DFT results

DFT-r2SCAN run on monoclinic Cu3Ag (space group C2/m) finished: absorption cross section per particle volume (C_abs/V) for a small sphere immersed in water, 400 to 700 nm = 31 μm²/μm³, absorption cross section per particle volume (C_abs/V) for a small sphere immersed in water, 700 to 1350 nm = 0.76 μm²/μm³
DFT-r2SCAN run on monoclinic La2Te4O11 (space group C2/c) finished: elastic shear modulus = 31.2 GPa, modulus of elasticity in tension = 77.1 GPa, Poisson's ratio = 0.24, crystal density = 5.86 g/cm³, B = 44.2 GPa, universal anisotropy factor A_U = 1.1